orthorhombic Al<sub>2</sub>NP [Pmc2<sub>1</sub>], -3% [010] uniaxial strain
functional: PBEsol
calculated minimum vertical band gap: 0.805 eV